{"compound": "Zn2GeSiP4(211) slab", "space_group": "No. 82", "method": "r²SCAN+rVV10", "surface energy [J/m2]": 1.18}
{"compound": "ScZr4Co2Ni3Sn5(221) slab", "space_group": "No. 5", "method": "r2SCAN meta-GGA", "surface energy [J/m2]": 1.75}
{"compound": "CdGa15As15Po(010) slab", "space_group": "No. 8", "method": "r2SCAN meta-GGA", "surface energy [J/m2]": 0.54}
{"compound": "Ti7CuAl4(311) slab", "space_group": "No. 6", "method": "r2SCAN meta-GGA", "surface energy [J/m2]": 1.80}
{"compound": "calcite-type ScBO3(10-14) slab", "method": "r2SCAN meta-GGA", "surface energy [J/m2]": 0.96}
{"compound": "CdZnAs4", "space_group": "P21/c", "system": "(010) surface", "method": "r2SCAN meta-GGA", "surface energy [J/m2]": 0.52}
{"compound": "Sr3NiCu2", "space_group": "Cmcm", "system": "(010) surface, no spin", "method": "DFT (PBEsol)", "surface energy [J/m2]": 0.36}
{"compound": "Mn3NiSb3(110) slab", "space_group": "No. 62", "method": "r2SCAN meta-GGA", "surface energy [J/m2]": 0.56}
{"compound": "rock-salt CrN", "space_group": "Fm-3m", "system": "(100) surface", "method": "r²SCAN+rVV10", "surface energy [J/m2]": 2.10}
{"compound": "half-Heusler MgNiSb(331) slab", "system": "no spin", "method": "r2SCAN meta-GGA", "surface energy [J/m2]": 1.13}
{"compound": "InRh3Te2S3(011) slab", "space_group": "No. 19", "method": "r²SCAN+rVV10", "surface energy [J/m2]": 1.03}
{"compound": "Ti4Os5Ge(100) slab", "space_group": "No. 12", "method": "r2SCAN meta-GGA", "surface energy [J/m2]": 2.82}
{"compound": "ordered Mg0.8Cd0.2O(001) slab", "space_group": "No. 87", "method": "r2SCAN meta-GGA", "surface energy [J/m2]": 0.90}
{"compound": "Sr2Pa2O7(211) slab", "space_group": "No. 227", "method": "r2SCAN meta-GGA", "surface energy [J/m2]": 1.29}
{"compound": "ZrS(001) slab", "space_group": "No. 129", "method": "r²SCAN+rVV10", "surface energy [J/m2]": 0.58}
{"compound": "RbBaTaO4(001) slab", "space_group": "No. 129", "method": "r²SCAN+rVV10", "surface energy [J/m2]": 0.28}